Computed values

Formula	Symmetry	Case	Theory	Remark	Result
amorphous ternary oxide containing indium and zinc in a mole ratio of 5 to 1	-	O atom (bonded to 3 In and 1 Zn; 2.52 Å from the defect) at interstitial H (charge -1; as H on metal; nearest metals In at 1.8 Å, In at 1.9 Å, In at 2.1 Å, Zn at 3.1 Å and In at 3.4 Å)	LAK on r2SCAN geometries	such values missed their lab check; a learned potential made the glass; the structure isn't a minimum in HSE06; usually not the lowest form at this charge	C_Q (e²qQ/h) of ¹⁷O 1.58 MHz
Si–Si bond oxidation in Si(SiH3)F2-SiH3 (Si cluster model) by aqueous HO2⁻	-	1 further explicit water, etchant at 1 mol/L, an alternative to the lowest path found, multistep oxidation	LC-ωPBE-D3(BJ)/SMD//B3LYP-D4	this method missed its lab check; rough, as a constrained structure stands in for a saddle; with so few waters the barrier may be far off	Gibbs free energy of activation ΔG‡ at 25 °C for the greatest climb from the reactants or any previously reached minimum 41.2 kJ mol⁻¹
SiH2I2 adsorbed on bare Al(111)	-	coverage 0.91 per nm², intact	r2SCAN+rVV10	-	deformation energy of the substrate 0.14 eV; deformation energy of the adsorbate 2.93 eV; adsorbate-slab interaction energy, excluding deformation energies -4.45 eV; change in nonlocal dispersion energy on adsorption -0.40 eV; change in zero-point vibrational energy on adsorption -0.02 eV; top harmonic vibrational wavenumber of the adsorbate 2210 cm-1
4H-silicon carbide	-	Mg_Si-C_Si, 4H polytype, charge +1, Cs symmetry, local vibrational mode: the 3rd highest of 4, mostly of atoms other than the defect's C, in a phonon gap	PBEsol at r2SCAN's lattice	its lab check passed, but had no case like this; the ground state's spin is unsure	ν_harm 671 cm-1
PtAl2	Fm-3m	S trapped at a vacancy of Pt	PBEsol on rescaled r2SCAN geometries	not checked against measurements; the lowest interstitial has a host atom off its site, which may take a high barrier to reach; in the undisturbed crystal it would dissolve less, bind to vacancies much more strongly and perhaps move faster	log10 of the vacancy-to-host-atom ratio at which half of the sulfur is trapped at 100 °C -29.0; log10 of the vacancy-to-host-atom ratio at which half of the sulfur is trapped at 400 °C -16.1; log10 of the vacancy-to-host-atom ratio at which half of the sulfur is trapped at 800 °C -10.1
zirconium atom replacing ruthenium at the Σ3 [1-10](111) symmetric tilt grain boundary in RuAl of CsCl type	-	area per solute atom of 0.62 nm²	DFT (PBEsol)	not checked against measurements	segregation energy at the most stable site, relative to a substitutional site in bulk RuAl (negative = favorable segregation) -0.33 eV
reaction C2H5* → CH3* + CH2* on Al/Cu-terminated θ-CuAl2(101)	-	-	rev-vdW-DF2	this method missed its lab check	forward activation barrier from the adsorbed reactant 1.98 eV
amorphous Al2O3 surface at a coverage of 7.2 F atoms per nm²	-	surface Al atom (bonded to 2 F and O, and to Cl of the adsorbate; 0.2 Å above the adsorbate-free surface's top heavy atom) beside reacted SiHCl3 (split into Cl2HSi (on O) and Cl (on Al)), coverage = 0.90/nm2	PBEsol ΔSCF on r2SCAN+rVV10 geometries	its lab check passed, but had no case like this; one small patch, and a learned potential made the glass; the surface is metastable, as it has a lower form; other products may be lower	Al 2p3/2 BE shift from the substrate signal -0.33 eV
CH3OH on rhodium(111) with a Me-amd precoverage of 2.5 per nm²	-	1.57 nm² cell, Me-amd: N,N'-dimethylacetamidinate	r2SCAN+rVV10//rev-vdW-DF2	the same calculation in rev-vdW-DF2 missed its lab check on clean surfaces; the slab's lower magnetic state isn't used	adsorption energy E_ads (negative = bound) -0.82 eV
amorphous ternary oxide containing gallium and zinc in a mole ratio of 1 to 1	-	O atom (bonded to 2 Ga and 2 Zn; 2.79 Å from the defect) at interstitial H (charge -1; as H on metal; nearest metals Zn at 1.6 Å, Zn at 1.7 Å, Ga at 2.8 Å, Ga at 3.3 Å and Zn at 3.4 Å)	HSE06 on r2SCAN geometries	such values missed their lab check; a learned potential made the glass; usually not the lowest form at this charge; includes a lasting rearrangement of the glass	C_Q (e²qQ/h) of ¹⁷O 1.97 MHz
GaN(10-10), with one NH2 on each top Ga and one H on each top N	-	surface N atom (bonded to 3 H and Ga; donating an H bond to N, donating an H bond to O; 0.1 Å above the adsorbate-free surface's top heavy atom) beside reacted acetic acid (split into C2H3O2 (with no bond to the surface) and H (on N)), coverage 1.01 per nm²	PBEsol ΔSCF on r2SCAN+rVV10 geometries	its lab check passed, but had no case like this; other products may be lower	N 1s BE (vs. E_vac of the adsorbate-free surface, one-point calibration to experiment) 403.77 eV; N 1s BE shift from the substrate signal 2.53 eV
amorphous ternary oxide containing indium and zinc in a mole ratio of 2 to 1	-	In atom (bonded to 5 O at 2.08 to 2.25 Å), defect-free quenched configuration #6	r2SCAN with semicore states	such values missed their lab check, which had only other elements; a learned potential made the glass; the sign means little, as η is near 1	¹¹⁵In quadrupole coupling C_Q (eQV_zz/h) 241 MHz
Aurivillius-phase SrBi2Ta2O9	Cmc21	interstitial Pd, with the pure elements as reservoirs	hybrid DFT (HSE06)	a lower state may be missing; a hybrid suits this metal reservoir poorly; not checked against measurements	formation energy E_f of the defect with charge 0 for a Fermi level at the top of the valence band 2.40 eV
near-interface Ga_Si in an a-SiO2/a-InGaZnO4 stack	-	0.3 Å from interface 2 in a-SiO2, coordinated by 4 O	hybrid DFT (HSE06)	one site in one model	total spin moment in charge state 0 1 Bohr magnetons; shortest interatomic distance from the Ga atom to a bonded neighbour, O, charge state 0 1.755 Å; IAO charge of the Ga atom, charge state 0 1.16 e; largest Hirshfeld-projected spin on any one atom, an O atom, charge state 0 0.82 Bohr magnetons
gaseous Zn(OMe)2	-	name: dimethoxozinc	G0W0@ωB97X-D3(BJ)//ωB97X-D3(BJ)	-	vertical ionization energy from occupied level 1 (counted from the HOMO, degenerate levels as one) 10.2 eV
polar orthorhombic (Pca21) ZrO2 with Nd on 6.25% of the cation sites and compensating vacancies on 1.56% of the O sites	-	(111) epitaxial film, biaxial strain of 0%, alloy modelled by one Zr30Nd2O63 SQS, spatially uniform switching via a tetragonal structure	DFT-LDA	the same calculation in r2SCAN+rVV10 missed its lab check; real films switch at far lower fields	E_c,int from the path's maximum slope, forward direction 9.8 MV/cm; intrinsic coercive field for backward switching, from the steepest slope of the energy path 12.0 MV/cm